DFT results

| crystal | space group | system | method | remark | result |
|---|---|---|---|---|---|
| In4Al3P3As4 | Cm | Si_Al (site 2 of 3), 1 of 9 replaced | GAM | doubtful: it includes the strain energy of another functional's geometry | substitution energy 0.8 eV |
| VMo2CrN4 | P-6m2 | - | DFT-PBEsol | - | volume 9 Å³ per atom |
| IrRh2Zn | I-4m2 | (100) surface, 7.6 Å film | rev-vdW-DF2 | - | work function 5.2 eV |
| Ca2PdZn4Si3 | P-4m2 | Sr_Ca, 1 of 8 replaced | MACE-MPA-0 (machine-learned potential) | - | substitution energy 0.0 eV |
| MgNiO3 (0001) | R-3 | film thickness 18.0 Å | TASK | doubtful: the cell may not be fully relaxed | ionization potential 7.1 eV |
| Mo3VS6Se2 | P-6m2 | Bi substituting for Mo (site 2 of 2), 1 in 9 | r2SCAN+rVV10 | - | lattice constant a 3.275 Å; lattice constant c 24.93 Å; mean distance from the doped site to its 6 nearest neighbours 2.700 Å; change in volume per atom 3.667 % |
| RbVBr3 | - | (10-10)-oriented film, approximately 13 Å thick | PBEsol+DMFT | - | largest lasting moment of a d shell in the paramagnet 2.953 μB; largest instantaneous moment of a d shell 3.046 μB |
| CaHI | P4/nmm | sheet, 3 layers | HSE06+D3 | doubtful: the cell may not be fully relaxed | ionization potential 7.0 eV |
| CsRbS2 | Imm2 | - | PBEsol+D3(BJ) | - | volume 36 Å³ per atom |
| Cs2IrOCl5 | Cmcm | neutral Cl_i, calculated in a cell of 36 atoms | DFT-r2SCAN | - | theoretical gap between filled and empty levels 0.823 eV |
| Ba2Sr7 | P-31m | neutral Sr_Ba, calculated in a cell of 27 atoms | DFT-r2SCAN | - | mean outward shift of the defect site's first shell of neighbours -0.024 Å; largest shift of a host atom 0.026 Å |
| TaO2 (010) | P2_1/c | film thickness 7.2 Å | r2SCAN+D3(BJ)-ATM | - | electron affinity 3.8 eV |
| CsMgTlTe2 | C2/m | - | DFT-PBEsol | - | volume 39 Å³ per atom |
| ordered In0.2Al0.8As0.8Sb0.2 | R3m | - | DFT (LDA) | - | mean electron effective mass 0.07 electron masses |
| ordered Hf0.5ZrTi0.5CN | C2/m | - | DFT-PBEsol | - | volume 12 Å³ per atom |
| LaAuZn2In (100) | I-4m2 | film thickness 6.5 Å | DFT-HSE06 | doubtful | density of states within about 0.2 eV of the Fermi level 0.604 states/eV per atom |